monoclinic zirconium dioxide (space group P2_1/c), fluorine interstitial adjacent to an yttrium-for-zirconium substitution, lowest-energy structure taken separately for each charge by r2SCAN meta-GGA (remark: not checked against measurements) => relaxation volume for q = -2, E_F at the VBM 10.9 Å3, charge-state -2 relaxation volume, Fermi level pinned to the conduction band edge 10.7 Å3, dΔE_f/dε for (001) in-plane biaxial strain (positive in tension), q = -2, ε_F = 0 at the VBM -113 meV/%, slope of defect formation energy vs. tensile strain, uniaxial stress along [100], charge -2, Fermi level at the valence band edge -80 meV/%
amorphous Ga2O3, Ga atom (bonded to 5 O; 3.89 Å from the defect) at an O vacancy (charge 0; the missing O was bonded to 3 Ga; nearest metals Ga at 1.4 Å, Ga at 1.5 Å, Ga at 2.8 Å, Ga at 3.2 Å and Ga at 3.3 Å) by HSE06 on r2SCAN geometries (remark: such values missed their lab check; a learned potential made the glass) => C_Q(⁷¹Ga) -7.3 MHz
Hf-doped wurtzite ZnO with Hf on 2.08% of cation sites and charge-compensating vacancies on 2.08% of cation sites, fully relaxed, one Zn46HfO48 SQS, uniform switching through the layered hexagonal (P6_3/mmc) structure by r2SCAN+rVV10 (remark: not checked against measurements) => barrier height for polarization switching 76.2 meV per formula unit, energy difference between the reversed and initial states at fixed dopant positions 0.0 meV per formula unit, ferroelectric polarization P_s along c, half of the total reversal 2P_s 80.1 μC/cm2
amorphous InGaZnO4 surface with 6.9 OH groups per nm², band of the bend of OH bonded to two Zn (mixed with the bend of OH bonded to Ga and In; the lower in wavenumber of 2 such; one mode per cell) at the reacting site before the step O-H* + O-SiH2(NEt2)* → (O)2SiH2* + HNEt2 (earlier: SiH2(NEt2)2 binds at O-H and loses NEt2 as HNEt2), 1.2 nm² per periodic cell by rev-vdW-DF2 (remark: such values missed their lab check in r2SCAN+rVV10; one small patch, and a learned potential made the glass) => band position (harmonic approximation) 719 cm^-1
reaction Ni(Me-amd)2(g) + 2 Al(CH3)3(g) → NiAl(s) + Al(Me-amd)(CH3)2(g) + CH3NC(CH3)NCH2(g) + 1/2 H2(g) + 4 CH3(g), Me-amd: N,N'-dimethylacetamidinate by rev-vdW-DF2 (remark: this method missed its lab check, putting depositions too far uphill) => reaction energy without zero-point or thermal corrections 4.80 eV, reaction free energy at 200 °C with each gas at 1 bar 2.11 eV, reaction free energy at 300 °C with each gas at 1 bar 1.65 eV, reaction free energy at 400 °C with each gas at 1 bar 1.19 eV
the reaction Co(acac)2* → Co(CH3C(O)CHC(CH2)O)(acac)* + H* on Co/Si-terminated CoSi(100) precovered with 10.2 H per nm², 1.56 nm² cell, acac: acetylacetonate by harmonic transition-state theory on rev-vdW-DF2 (remark: this method missed its lab check on clean surfaces' barriers; may be too fast, as any rise to the separated fragments isn't counted) => 200 °C forward rate constant, log10(k/s⁻¹) -0.7, 300 °C forward rate constant, log10(k/s⁻¹) 1.5, 400 °C forward rate constant, log10(k/s⁻¹) 3.0, log10 γ (reaction probability per gas-phase collision with the surface, no blocking by the layer, 300 °C) -4.7
amorphous GeSe, reaction Ge-Ge + HCl → Ge-Cl + H-Ge of one molecule with one Ge-Ge bond, at one 2.47 Å bond picked as typical, with the attacked Ge bonded to 2 Se and 2 Ge, and the leaving Ge to 2 Se and 2 Ge at angles of 91°, 102° and 151° to the bond, at the transition state by r2SCAN+rVV10 (remark: a learned potential made the glass; the highest of 2 saddles; a higher saddle may lie on the way) => Bader atomic charge Q of the attacked germanium centre 0.59 e, Bader charge on the leaving Ge atom 0.75 e, partial charge (Bader) on the molecule's Cl -0.63 e, atoms-in-molecules (AIM) net charge of the transferred hydrogen -0.13 e
an extra Y atom in hydrogenated amorphous silicon carbide (SiC:H) with 42% H, mean over cells' lowest sites by HSE06 on r2SCAN geometries (remark: not checked against measurements; the glass is a bond-switching model; a charge between them is left out, as it didn't stay on the guest) => (3+/1+) transition level above the valence band 0.17 eV
diamond cubic silicon, chromium interstitial adjacent to a substitutional zinc atom, μ_tot(q = +1) = 3 μB, μ_tot(q = 0) = 4 μB by r2SCAN meta-GGA (remark: such values missed their lab check) => luminescence band width at 0 K for capture of an electron by the defect with charge +1 0.08 eV, full width at half maximum of the emission band at 0 K for hole capture at charge 0 0.09 eV
antipolar o-HfO2 (Pbca) with 3.12% of cation sites occupied by Sr and 3.12% by W, fully relaxed Hf30SrWO64 supercell, one special quasi-random structure by HSE06 on r2SCAN+rVV10 geometries (remark: not checked against measurements) => energy relative to the polar orthorhombic Pca2_1 phase -13.3 meV per formula unit
zinc-blende gallium phosphide (space group F-43m), tantalum-for-gallium substitution, charge 0, spin 1, about Td symmetry, nucleus: Ta with 4 P at 2.42 to 2.43 Å, part of the defect and with the most spin by r2SCAN on HSE06 geometries (remark: transition-metal guests' couplings missed their lab check; the orbital term is left out, and may be large; the isotropic part lacks core polarization; in a test radical the isotropic part was over 25% off the all-electron value) => dipolar hyperfine coupling constant of ¹⁸¹Ta (T in A∥ = a_iso + 2T) 0.00 MHz
GaAs (gallium arsenide) (space group F-43m), Mn on Ga's site at the As core of the Lomer edge dislocation, Burgers vector 1/2⟨110⟩, line along ⟨110⟩, glide plane (001), core structure: 5/7 ring, one defect per 16.0 Å of line by HSE06 on r2SCAN geometries (remark: not checked against measurements; the crystal between the cell's cores is strongly sheared) => equilibrium charge state q at the dislocation core for E_F = E_VBM + 47% of E_g -1 e, ground-state charge of the defect in bulk material away from the dislocation, Fermi level 47% of the gap above the valence band edge -1 e, charge transition level ε(0/-1) in the bulk, relative to the VBM 0.09 eV
the aqueous cleavage of the Si-N bond of Si(NH2)2(OH)-NHSiH3 (a cluster model of silicon nitride) by F⁻, 1 further explicit water, etchant at 1 mol/L, associative path by PBE0-D3(BJ)/SMD//B3LYP-D4 (remark: this method missed its lab check; in ωB97M-V/SMD it lies below a neighboring minimum, so is no barrier from that side; with so few waters the separated reactants lie too high, so the etchant seems too reactive) => ΔG(TS3, Si–N cleavage + H transfer) vs. separated reactants at 25 °C 46.7 kJ/mol
calcium-doped wurtzite Zn0.67Mg0.33O (16.7% of cation sites), zero pressure, one Zn24Mg16Ca8O48 SQS, single-domain state by HSE06 hybrid DFT (remark: not checked against measurements) => piezoelectric constant e33 1.63 C/m², piezoelectric constant e31 -0.58 C/m², piezoelectric constant e15 -0.39 C/m², effective thin-film piezoelectric coefficient e31,f -1.68 C/m²
a-In-Ga-O (cation ratio In:Ga = 2:1), O atom (bonded to 3 In and 1 Ga at 1.91 to 2.63 Å), no defects, quench #8 by HSE06 on r2SCAN geometries (remark: such values missed their lab check; a learned potential made the glass) => ¹⁷O C_Q 3.77 MHz
gas-phase ion-pair formation e⁻ + AuMe(PMe3) → AuMe⁻ + PMe3⁺ + e⁻ by CCSD(T)//ωB97X-D3(BJ) (remark: not checked against measurements) => minimum energy thermochemically required for the reaction at 0 K 9.22 eV
interstitial B at the coincidence interface of tetragonal MoSi2(110) with bcc Ta(110), 1 solute per 1.06 nm², 3:7 surface unit cell match, twist angle 24.7°, Ta strain 1.4% and -3.1% by r2SCAN meta-GGA (remark: not checked against measurements; an idealized interface, with no sites tried inside the Ta; the conductor would break within itself first) => free-surface segregation energy from an interstitial site in bulk MoSi2 (negative if bound) (solute on the Ta fracture surface) -2.33 eV
clean (111) surface of copper, C atom (in CH3Al; bonded to 3 H and Al) of the adsorbed product of the step AlMe2* → AlMe* + Me* (earlier: AlMe3 monomer dissociates at its bond to Me), 1.14 nm⁻² coverage by r2SCAN on r2SCAN+rVV10 geometries (remark: the product may have lower forms) => ground-state partial charge on C from Bader analysis -0.75 e
F diffusion along the coincidence interface of Cu(111) with N-terminated WC-type TaN(0001), matched at 4:3 surface cells, rotated by 30°, TaN strained by -0.6% and -0.6% by DFT (PBEsol) (remark: the same calculation in r2SCAN missed its lab check; an idealized interface; some host atoms leave their sites in the lowest form) => energy difference between interstitial F and the most stable state of F there 1.39 eV
monoclinic hafnia, tungsten-for-hafnium substitution adjacent to a scandium-for-hafnium substitution, charge +2, spin 1/2, about C1 symmetry, nucleus: Hf with 7 O at 2.04 to 2.25 Å, 2.25 Å from the atom with the most spin by r2SCAN on HSE06 geometries (remark: the isotropic part lacks core polarization) => ¹⁷⁷Hf Fermi contact hyperfine interaction -13.1 MHz, ¹⁷⁷Hf dipolar HFC A_dip (A∥ = A_iso + 2A_dip) -0.50 MHz
Ir(CH2CHCH2)(CO)3* + O* → Ir(CH2CHCH)(CO)3* + OH* on Ir(100) by r2SCAN+rVV10//rev-vdW-DF2 (remark: this method puts whole depositions too far uphill) => ΔE of reaction with adsorbates at infinite separation -0.58 eV
an extra Rh atom in amorphous ZrSiO4, charge +3, mean over cells' lowest sites by r2SCAN meta-GGA (remark: a learned potential made the glass) => electrons lost by Rh according to Bader charge analysis 1.36 e, total magnetisation 0.0 μB
Al2O3/As-terminated GaAs(001), As atom (bonded to 1 Al at 2.38 Å, 1 As at 2.48 Å and 2 Ga at 2.48 to 2.53 Å; 2.5 Å from the defect's centre; 1.4 Å into the GaAs from the interface) at an As dangling bond (backed by two Ga and one As) (charge -1; 1.2 Å into the GaAs from the interface) in a stack by PBEsol ΔSCF on HSE06 geometries (remark: atoms' shifts narrowly missed their lab check; one small model of the interface) => As 3d binding energy shift with respect to the same atom without the defect -0.47 eV, As 3d initial-state shift referenced to the same atom without the defect -0.48 eV, screening part of the defect-induced As 3d core-level shift (same atom, with vs. without the defect) 0.01 eV
CO adsorption on TiN(111) carrying a complete F overlayer in the positions of the next N plane, molecular adsorption, coverage 1.08 nm⁻² by r2SCAN+rVV10 (remark: an idealized termination; a bond of the surface opens) => adsorption-induced deformation energy of the surface 2.87 eV, deformation energy of the adsorbate 1.01 eV, interaction energy between the distorted adsorbate and distorted surface -4.08 eV, nonlocal correlation contribution to the adsorption energy (dispersion) -0.25 eV, adsorption ΔZPE 0.09 eV, highest-frequency harmonic mode of the adsorbate 1406 cm^-1
(10-14) surface of MgCl2, reaction Mg* + Cl* + CH3SH(g) → Mg(SCH3)* + HCl(g) at a top Mg atom (originally bonded to 5 Cl), 1.56 nm² slab cell by rev-vdW-DF2//r2SCAN+rVV10 (remark: not checked against measurements) => ΔE of ligand uptake 0.60 eV
Cl-adsorbed Rh(111) (θ = 4.0 Cl/nm², initially adsorbate-free surface), reaction 1/2 Cl2(g) → Cl(surface), 0.75 nm² slab cell by rev-vdW-DF2//r2SCAN+rVV10 (remark: r2SCAN+rVV10 missed its lab check; r2SCAN+rVV10's magnetism here may be an artefact) => mean differential reaction energy over the range from zero to this coverage -2.14 eV, mean energy change of the reaction on going from 1.3 nm⁻² to this coverage -2.13 eV
the reaction SiBrI2* → SiI2* + Br* on Si-terminated Mo5Si3(110) by harmonic transition-state theory on rev-vdW-DF2 (remark: this method missed its lab check on barriers; further bonds break past the saddle) => 200 °C forward rate constant, log10(k/s⁻¹) 11.6, 300 °C forward rate constant, log10(k/s⁻¹) 11.8, 400 °C forward rate constant, log10(k/s⁻¹) 12.0, log10 of the backward rate constant in site⁻¹ s⁻¹ at 300 °C and unit coverages 5.1
vacant Ge site near the interface between a SiO2 layer and the underlying Si0.5Ge0.5(001) held at the in-plane lattice constant of Si, 6.4 Å into Si0.5Ge0.5 from interface no. 1, site having 2 Ge and 2 Si atoms as bonding partners by HISS (remark: one site in one model; one charge is only metastable; a nearby site is lower; a lower state of another sort isn't counted; the same calculation in HSE06 missed its lab check) => E(+1/0) − E_V, with E_V of Si0.5Ge0.5 -0.14 eV, E(-2/-3) − E_V, with E_V of Si0.5Ge0.5 1.23 eV
4H-silicon carbide, magnesium-for-silicon substitution adjacent to an arsenic-for-silicon substitution, 4H polytype, charge 0, spin 1/2, on the quasi-cubic site of Si and the quasi-cubic site of Si, about C1 symmetry, nucleus: C with 4 Si at 1.88 to 1.90 Å, 2.87 Å from the atom with the most spin, the lower in isotropic coupling's size of 2 such by PBEsol on HSE06 geometries => carbon-13 contact hyperfine coupling 10.7 MHz, anisotropic ¹³C HFC A_aniso (A∥ = A_iso + 2A_aniso) 6.10 MHz, local spin population from Voronoi analysis 0.057 electrons
clean hexagonal La2O3(0001), etch step *OH + *OH → *O + H2O(g) (H2O forming from OH and a neighbouring OH; once the site has reacted with 2 HF), A_cell = 1.20 nm² by rev-vdW-DF2//r2SCAN+rVV10 (remark: not checked against measurements; a higher saddle may lie on the way; other bonds change too; the initial surface may have a lower form; the saddle covers only a later part of the step) => energy barrier 0.72 eV, overall barrier height (greatest energy of any state above any preceding one, desorption steps included) 1.15 eV
rupture of the Ga-N linkage in the Ga(NH2)2(NH3)-NHGa(NH2)2(NH3) cluster (a model of GaN) by H2O2 with its O-O bond intact, in water, 3 additional explicit waters, etchant concentration 1 mol/L, via initial coordination of the entering group to the metal by ωB97M-V/SMD//B3LYP-D4 (remark: this method missed its lab check; includes the metal's uptake of water; the metal may hold too few waters; forms with a further bridge, which can be much lower, were left out) => Gibbs free energy of the reactant complex relative to the separated reactants at 25 °C -129.3 kJ/mol, relative Gibbs energy of TS1 (Ga-O formation, 25 °C, separated reactants taken as zero) -99.0 kJ/mol, ΔG of the intermediate vs. separated reactants (bond intact, new ligand other than H2O on the metal, 25 °C) -132.1 kJ/mol, ΔG of TS2 vs. separated reactants (Ga–N cleavage, 25 °C) -87.2 kJ/mol, ΔG(separated reactants → product complex) at 25 °C -136.6 kJ/mol
CdTe:Sb (F-43m, N_Sb = 9.0×10²⁰ cm⁻³, 6.25% of Te sites), periodic dopant array, charge state q = 0, cell fixed to the undoped r2SCAN+rVV10 lattice, no SOC by r2SCAN meta-GGA (remark: not checked against measurements) => hole–dopant coupling strength (RMS matrix element × cell volume, Δk = 0.68 Å⁻¹, 0.19 eV from the VBM) 170 eV Å³